{"formula": "hexagonal LuTi5Al3", "sg": "P-6m2", "xc": "r²SCAN", "remark": "the magnetic order is undecided", "net spin moment [μ_B/atom]": 0.30}
{"formula": "trigonal LiPaCu2P2", "sg": "P-3m1", "xc": "r²SCAN", "net spin moment [μ_B/atom]": 0.00}